Within HSE06, SnHg$_3$S$_4$ (I$\bar{4}$2m, no. 121) (remark: doubtful: it includes the strain energy of another functional's geometry) is found to have a ΔE$_f$ of -0.20 eV per atom. Within PBEsol, the (11$\bar{2}$0) ScZrSnC surface (P6$_3$mc, no. 186) (6.7 Å film) is found to have a DOS within ~0.2 eV of E$_F$ of 0.685 states/eV per atom. A substitutional Ru impurity at the Fe site in MnFe$_3$ (P6$_3$/mmc, no. 194) (1 in 18) was studied in PET-OMat-S (machine-learned potential), where its ΔE$_{sub}$ equals 0.22 eV. The (11-20) surface of TiIr2RhAl4 (R-3m) (6.4 Å film) was studied in r²SCAN (remark: not the ground state), where its calculated VBM–CBM gap equals 0.00 eV. Within PBEsol, the (110) ScPtAgZn surface (F$\bar{4}$3m, no. 216) (6.8 Å film) is found to have an E$_{surf}$ of 1.28 J m-2. A freestanding sheet of WSTe (Imm2, no. 44) (1 layer) was studied in rVV10, where its cleavage energy equals 0.48 J m-2. Within PBEsol, a neutral In-site vacancy (next to 4 Ag and 8 In) in AgIn$_4$ (I4/mmm, no. 139) (25-atom cell) (remark: doubtful) is found to have a DOS within ~0.4 eV of E$_F$ of 0.424 states/eV per atom. Within PBEsol, La6IrNi (P-1) is found to have a unit cell dimension a of 6.796 Å, a length of lattice vector b of 6.793 Å, a c lattice constant of 7.638 Å, a density ρ of 6.872 g/cm^3, a mean NN distance of 2.794 Å and a mean bond length at the Ni site for 6-fold coordination of 2.790 Å. Within HSE12s+SOC, the (100) Ba$_2$GaSnAs surface (P2$_1$/m, no. 11) (7.5 Å film) is found to have an E$_{vac}$ − E$_{CBM}$ of 2.93 eV. Within LDA, La$_2$Zn$_3$Ge (Pmm2, no. 25) is found to have a DOS within ~0.4 eV of E$_F$ of 0.827 states/eV per atom. Within r2SCAN+D3(BJ), CdHg3S2TeSe (Amm2) (remark: doubtful: it includes the strain energy of another functional's geometry) is found to have an energy of mixing ΔE$_{mix}$ (reference states: CdHg$_3$S$_2$Te$_2$ and CdHg$_3$S$_2$Se$_2$, both in space group Amm2) of 12.89 meV atom⁻¹. Within PET-OMat-S (machine-learned potential), Ag$_{10}$CuAu$_3$ (Pm, no. 6) is found to have a ΔE$_f$ of -0.01 eV per atom. A substitutional Au impurity at the Pt site in RhPt$_2$ZnO$_6$ (Cmmm, no. 65) (1 in 6) was studied in PBEsol, where its DOS within ~0.4 eV of E$_F$ equals 0.327 states/eV per atom and its spin polarization around the Fermi energy equals -1.56 %. HfRe2 (P63/mmc) was studied in rSCAN, where its DOS within ~0.4 eV of E$_F$ equals 0.811 states/eV per atom. Within WC, cubic ZrPt$_3$ is found to have a DOS within ~0.4 eV of E$_F$ of 0.316 states/eV per atom. Within HSE06, the (001) PtPd$_8$Sn$_2$ surface (Immm, no. 71) (17.8 Å film) is found to have a calculated VBM–CBM gap of 0.00 eV. A (110) slab of WRu$_2$Si (about 8 Å thick (on the ordered crystal's own axes), with Ni for the outermost Ru) was studied in PBEsol, where its mean NN distance equals 2.403 Å, its thickness between the outermost atoms equals 6.251 Å and its shortest interatomic distance between a substituted site and the remainder of the film equals 2.249 Å. A neutral Al vacancy (next to 8 Al and 4 Mo) in TiNbMo2Al12 (I4/mmm) (32-atom cell) was studied in HISS, where its DOS within ~0.4 eV of E$_F$ equals 0.172 states/eV per atom. BaCuAs (P213) was studied in PET-OMAD-S+D3(BJ) (machine-learned potential), where its bulk elastic modulus equals 53 GPa. Within B3PW91, the Rb_Cs defect (8-fold site) in Cs3H5Mn (I4/mcm) (1 in every 12 substituted) is found to have a calculated largest eigenvalue gap in the neighborhood of the Fermi level of 3.640 eV, a calculated highest occupied to lowest unoccupied eigenvalue gap of 3.640 eV, a total magnetization of the cell of 20 Bohr magnetons and a largest single-site spin moment (m$_{max}$) of 4.383 Bohr magnetons. A neutral Ru-site vacancy (site 3 of 3) in Ru$_7$IrSi$_8$ (Fmmm, no. 69) (32-atom cell, from the pure elements) was studied in r2SCAN+SOC (remark: doubtful: it includes the strain energy of another functional's geometry), where its E$_{form}$ equals 1.61 eV. Ca$_3$Tl$_4$Al$_2$ (C2/m, no. 12) was studied in MACE-MPA-0 (machine-learned potential), where its ΔE$_f$ equals -0.25 eV per atom. Within r2SCAN+SOC, ordered Hf$_{0.5}$Ti$_{0.5}$Al$_{1.9375}$Ga$_{0.0625}$ (R3m, no. 160) is found to have a DOS within ~0.4 eV of E$_F$ of 0.370 states/eV per atom. ordered Hf$_{0.5}$Zr$_{1.5}$Ni$_3$ (Cm, no. 8) was studied in PET-OMat-S (machine-learned potential), where its ΔE$_f$ equals -0.41 eV per atom. the (10$\bar{1}$0) ZrCoGa surface (P$\bar{6}$2m, no. 189) (19.8 Å film) was studied in optPBE-vdW (remark: doubtful: it includes the strain energy of another functional's geometry), where its E$_{surf}$ equals 1.96 J m-2. the (11$\bar{2}$0) NiAs-type CoSb surface (P6$_3$/mmc, no. 194) (9.6 Å film) was studied in HISS, where its calculated VBM–CBM gap equals 0.00 eV. Within PBEsol, a neutral interstitial Li atom in Rb$_2$H$_2$SeO$_2$Cl$_4$ (Cmc2$_1$, no. 36) (44-atom cell) is found to have a maximum atomic displacement in the host lattice of 1.260 Å. A neutral La-site vacancy (site 1 of 2) in CaLa$_3$In$_{12}$ (P4/mmm, no. 123) (32-atom cell) was studied in r²SCAN, where its DOS within ~0.4 eV of E$_F$ equals 0.514 states/eV per atom. A sheet of Zr2Sn3Se10 (C2/m) (2 layers) was studied in r2SCAN+D3(BJ), where its calculated smallest valence-to-conduction band gap at the same k-point equals 1.139 eV. Within r²SCAN, a substitutional Al impurity at the Ga site (next to 4 As) in In$_2$GaAs$_2$Sb (Pmm2, no. 25) (1 in 4) is found to have a unit cell dimension a of 4.311 Å, a length of lattice vector b of 4.324 Å, a c lattice constant of 18.40 Å, an average bond length at the dopant site (4 nearest neighbors) of 2.518 Å and a change in average atomic volume of -0.133 %. Within r2SCAN+D3(BJ), Ti$_6$Si$_2$CF$_6$ (P$\bar{3}$1m, no. 162) (remark: doubtful) is found to have a hole effective mass (harmonic mean over directions) of 0.815 m0. Within HSE06, the (110) Ba$_2$LaAu surface (P4mm, no. 99) (11.1 Å film) is found to have a DOS within ~0.2 eV of E$_F$ of 1.014 states/eV per atom.